DFT-LDA gives the gold palladium nickel silicide AuPd2NiSi4 (Pm, no. 6) a density of electronic states g(E) within roughly 0.4 eV on either side of the Fermi level of 0.345 states/eV per atom.

GGA-PBE predicts that the zirconium silver germanide ZrAgGe (I4/mmm, no. 139) (under uniaxial strain of +1% in the [110] direction) has a density of electronic states g(E) within roughly 0.2 eV on either side of the Fermi level of 0.287 states/eV per atom.